Computed values

We ran r²SCAN+D3(BJ) on F<sub>6</sub>NS<sub>2</sub>Sb (C2/m, no. 12) and found that its longest F–neighbour distance in the first coordination sphere is 1.897 angstrom.